Simulation summary

- edgarbaileyite (Hg6Si2O7): DFT-r2SCAN mean Bader charge (Hg) 0.59 e, mean Bader charge (Si) 3.31 e, mean Bader charge (O) -1.45 e
- SnPd6Sb (P4/mmm, #123): DFT-r2SCAN absorption of a small sphere in water (400 to 700 nm) 14 μm²/μm³, absorption of a small sphere in water (700 to 1350 nm) 2.8 μm²/μm³